Computed values

1. a-InGaZnO₄ at a low density of 4.75 g/cm³, O atom (bonded to 1 In, 1 Ga and 1 Zn at 1.86 to 2.09 Å), pristine, quenched model 8: HSE06 on r²SCAN geometries (remark: such values missed their lab check; a learned potential made the glass) quadrupole coupling C_Q of ¹⁷O 5.34 MHz